First-principles data

1. CdSe (P6_3mc), Mg solute atom at an Cd lattice site near the I2 SF on (0001), q = 0: r²SCAN (VASP) Bader charge of Mg (on the site nearest the fault plane) 1.6 e, shortest Mg-Se distance (on the site nearest the fault plane) 2.581 Å, displacement of Mg off its site (on the site nearest the fault plane) 0.00 Å, Bader charge of Mg (far from the fault) 1.6 e, shortest Mg-Se distance (far from the fault) 2.582 Å, displacement of Mg off its site (far from the fault) 0.00 Å
2. clean GaN(10-10) surface, Mg atom (bonded to 4 C, and to 2 N of the surface) of intact adsorbed MgCp2, θ = 1.01 nm⁻²: r²SCAN on r²SCAN+rVV10 geometries (remark: partly dissociated, with a bond stretched by over 18%) Bader charge of Mg (ground state) 1.65 e, Bader charge of Mg (with the core hole, counting its charge) 2.06 e, adsorbate's gain of Bader electrons with the core hole (which overstates the charge transfer) 0.32
3. V2N (P-31m), Mg interstitial migration: r²SCAN Bader charge of Mg (in the lowest state) 1.64 e, magnetic moment of Mg (in the lowest state) 0 μB, relaxation volume (in the lowest state) 16.3 Å³, shortest Mg-N distance (in the lowest state) 2.06 Å
4. ZrC (Fm-3m), Zr-site Mg (MgZr): r²SCAN Bader charge of Mg 1.70 e, magnetic moment of Mg 0 μB, relaxation volume -0.7 Å³, shortest Mg-C distance 2.41 Å